{"formula": "wolframite-type MgMoO4", "sg": "P2/c", "xc": "r2SCAN meta-GGA", "oxidation potential vs. Mg metal [V]": 3.32, "lower limit of the electrochemical stability window vs. Mg [V]": 1.65, "Qox (first step, Mg extraction) [mAh/g]": 291, "Q_red (first step, Mg uptake) [mAh/g]": 291, "width of the electrochemical stability window vs. Mg [V]": 1.66}
{"formula": "Sr2MgMoO6", "sg": "I4/m", "xc": "r2SCAN meta-GGA", "oxidation potential vs. Mg metal [V]": 3.04, "lower limit of the electrochemical stability window vs. Mg [V]": 1.12, "Qox (first step, Mg extraction) [mAh/g]": 137, "Q_red (first step, Mg uptake) [mAh/g]": 411, "width of the electrochemical stability window vs. Mg [V]": 1.93}